Calculated properties

optB88-vdW predicts that Ta2W4Ti in R-3m has a density of states within about 0.2 eV of the Fermi level of 0.999 states/eV per atom.